| Compound | System | Functional | Average effective coordination number of N | Mean bond length of nitrogen atoms [Å] |
|---|---|---|---|---|
| rs-Al<sub>0.67</sub>Sc<sub>0.33</sub>N with 8.33 cation% Gd | stress-free, Al<sub>28</sub>Sc<sub>16</sub>Gd<sub>4</sub>N<sub>48</sub> SQS supercell, one configuration | r2SCAN+rVV10 | 5.5 | 2.124 |